Compound, Case, Method, Remark, Result
"Ge(110), with one H on each top Ge atom, after adsorbing 0.7 O per nm²", 1.36 nm² cell, r2SCAN+rVV10, from a provisional projection, "mean ICOHP of the intact Ge–Ge back bonds before modification, for surface Ge bonded to 1 O of the added atoms -5.32 eV; final-state average ICOHP of the unbroken back bonds to Ge of surface Ge atoms having 1 added O neighbors -5.34 eV"
"fluorinated rutile GeO2(110), with 5.6 terminal F and 5.6 bridging F per nm², after adsorbing 7.5 HF per nm²", 1.07 nm² cell, r2SCAN+rVV10, "a rebuilt layer, which a real surface needn't reach; from a provisional projection; sensitive to the slab's thickness", "average O-Ge back-bond ICOHP before surface modification (bonds that stay intact, surface O that receives 1 added H) -5.60 eV; mean ICOHP of remaining oxygen–germanium back bonds after the modification at surface O attached to 1 added H -5.52 eV"